DFT results

Calculations on a Zn atom (bonded to 4 O; 3.03 Å from the defect) at interstitial H (charge +1; as a hydroxyl; nearest metals In at 2.5 Å, In at 2.6 Å, Ga at 2.6 Å, Zn at 2.7 Å and In at 2.7 Å) in amorphous phase of In-Ga-Zn-O with 2:1:3 cation stoichiometry with r²SCAN (remark: such values missed their lab check; a learned potential made the glass) yield a ⁶⁷Zn C_Q of 19.9 MHz and an EFG asymmetry parameter η of 0.52.
With ωB97X-D3(BJ), we obtain for the transition state of the gas-phase insertion MoHCp(CO)3 + SiH2 → Mo(SiH3)Cp(CO)3 (step 2 of the 2-step singlet mechanism) a r(Mo–H) of the scissile bond of 2.23 Å, a MBO(Mo–H) for the bond broken during the reaction of 0.22, a Mo-Si internuclear distance for the bond formed in going from reactants to products of 2.96 Å, a MBO(Mo–Si) for the bond formed during the reaction of 0.60, a Si-H internuclear distance for the bond formed in going from reactants to products of 1.53 Å and a MBO(Si–H) for the bond formed during the reaction of 0.68.
Calculations on an ordered monolayer of the sulfonic acid C12H26O3S (R-SO3H → RSO3* + H*, R = dodecyl, H* on a surface anion) on uncoated AlN(10-10) substrate with optB88-vdW on rev-vdW-DF2 geometries (remark: this kind of calculation missed its lab check) yield a grafting density σ with minimum energy per molecule (σ = 2.59, 3.24 or 4.32) of 3.24 molecules/nm².
Calculations on a vacancy–germanium defect pair (V(O)–Ge(Zr)) in monoclinic ZrO2 (charge +1, spin 1/2, on the O site with 3 Zr at a mean 2.09 Å, about C1 symmetry, nucleus: O with 1 Ge at 1.82 Å and 2 Zr at 2.07 to 2.18 Å, 1.82 Å from the atom with the most spin) with DD-PBE0 on HSE06 geometries (remark: this charge is never the stable one) yield a Fermi contact hyperfine coupling a_iso of ¹⁷O of -42.5 MHz, an electron–nuclear dipolar coupling constant T for ¹⁷O (A∥ = A_iso + 2T) of -12.1 MHz, a ¹⁷O quadrupolar coupling constant C_Q of -3.84 MHz and a N↑ − N↓ in the atom's Voronoi cell of 0.075 electrons.
With r2SCAN with HSE06 band edges, we obtain for platinum incorporated on the gallium sublattice in luzonite Ga0.75Al0.25As [P-43m] (chemically ordered alloy, elemental reservoirs (Δμ_i = 0 for all species)) (remark: not checked against measurements) a ΔH_f (E_F = E_VBM + E_g/2) of 2.04 eV and an energetically most favorable charge state, Fermi level halfway between VBM and CBM of -1 e.
Calculations on Ni36Al24O40 in the amorphous state (melt-quenched, FM initial guess, clamped nuclei, spin channels combined in parallel) with PBEsol + Kubo-Greenwood (remark: this method missed its lab check on glasses; the cells have too few levels near the Fermi level for a sure extrapolation; spin mixing could raise it; the true value may be far higher, owing to localization; its elements have begun to separate, so it may depend on the cell's size; one sample has a void; a learned potential made the glass) yield a ρ_0 of 693 μΩ cm.
Calculations on the aqueous-phase reaction of H3PO4, aided by H3O⁺, with the silicon nitride model compound Si(NH2)(OH)2-NH2 to break the Si–N bond (extra explicit H2O: 3, etchant: 1 mol/L, preassociated, mechanism: associative) with PBE0-D3(BJ)/SMD//B3LYP-D4 (remark: this method missed its lab check; ωB97M-V's Si-N barriers are far below those from measured etch rates) yield a Δ‡G at 25 °C (greatest increase from the reactants or any preceding local minimum) of 34.3 kJ mol⁻¹ and a log10 k (Eyring, per bond, k in s⁻¹, 25 °C, 1 M preassociated etchant) of 6.8.
Calculations on an N atom (in C8H20N2OTa; bonded to C and Ta) of the adsorbed product of the step O-Ta(NtBu)(NEt2)2* + H2O → O-Ta(NtBu)(NEt2)(OH)* + HNEt2 (earlier: Ta(NtBu)(NEt2)3 binds at O-H and loses NEt2 as HNEt2) on amorphous Ta2O5 with 4.7 OH groups/nm² (0.79 nm⁻² coverage) with r2SCAN on r2SCAN+rVV10 geometries (remark: one small patch, and a learned potential made the glass; the surface is metastable, as it has a lower form; the product may have lower forms) yield a Bader effective charge of nitrogen in the ground state of -1.29 e, a Q_Bader of N (final state, incl. core-hole charge) of -1.13 e and a change in adsorbate Bader electron population from the ground state to the core-hole state (overestimates electron transfer) of 0.16.
Calculations on a free-standing (10-10) slab, 1.2 nm thick, of hexagonal Nb1 Si2 [P6_222] (17-layer slab, Si-terminated on both sides, outermost Si–Si interlayer spacing 0.66 Å before relaxation) with RPBE on rescaled r2SCAN geometries yield a density of states at the Fermi level of 0.619 states/(eV atom).
Calculations on CH4* → CH3* + H* on Al/Ru-terminated RuAl(110) with r2SCAN+rVV10//rev-vdW-DF2 (remark: the same calculation in rev-vdW-DF2 missed its lab check; the slab's lower magnetic state isn't used) yield an activation barrier relative to the adsorbed reactant of 0.60 eV and an apparent activation energy relative to the gas-phase reactant of 0.35 eV.
Calculations on the reconstructed C54 TiSi2(001) slab with 11.5 N per nm² adsorbed (1.57 nm^2 surface supercell) with r2SCAN+rVV10 (remark: a rebuilt layer, which a real surface needn't reach; from a provisional projection) yield a mean ICOHP of the intact back bonds to Si, Ti before the modification (surface Si bonded to 1 N of the added atoms) of -2.21 eV and a mean ICOHP of the intact back bonds to Si, Ti after the modification (surface Si bonded to 1 N of the added atoms) of -1.85 eV.
With HSE, we obtain for tungsten incorporated on the hafnium sublattice in orthorhombic Hf1 O2 [Pca2_1] (total magnetic moment 1 μB for q = -5 and 0 μB for q = -6) (remark: one charge is never the lowest (negative U); the same atoms are lower as another defect; an unsure charge correction; the host itself traps this carrier about as well) a transition level ε(−5/−6) measured from the VBM of 5.78 eV and a transition level ε(−5/−6) measured down from the CBM of 0.31 eV.
Calculations on the protolytic elimination of HBr from SiBr3OH + H2O to form SiBr2(OH)2 in the gas phase with PBE0-D3(BJ)//ωB97X-D3(BJ) yield a Δ_rH(298 K) of -21.9 kJ mol⁻¹.
With r2SCAN+rVV10 + harmonic transition-state theory on rescaled rev-vdW-DF2 geometries and vibrations, we obtain for inward hopping of N at the Si termination of tetragonal WSi2(112) (N overlayer of areal density 4.8 nm⁻² (4 atoms per cell), most weakly held atom penetrating from its optimal site on the surface to its optimal site no more than 2.15 Å beneath it, remainder left adsorbed) (remark: not checked against measurements; the saddle leads to a state with a displaced host atom) a log10 of the rate coefficient in 1/s at 200 °C of -8.8, a log10 of the rate coefficient in 1/s at 300 °C of -5.0 and a log10 of the rate coefficient in 1/s at 400 °C of -2.3.
Calculations on one HCl molecule on free-standing monolayer 1H-MoS2 with a hole of one ring (three Mo and three S columns) with RPBE-D3(0) on r2SCAN+rVV10 geometries (remark: r2SCAN+rVV10 missed its lab check on the few such cases measured; the empty sheet may be in a higher spin state; one such state, which may not be the lowest) yield a dissociative chemisorption energy with respect to the gas-phase reference of -1.91 eV.
With TASK, we obtain for V_Si near the SiO2/4H-SiC(1-100) interface (in 4H-SiC, d = 1.9 Å from interface 1, site CN = 4 (C)) (remark: one site in one model; the same calculation in HSE06 missed its lab check) an E(-2/-3) − E_V in terms of the 4H-SiC valence band edge of 2.69 eV.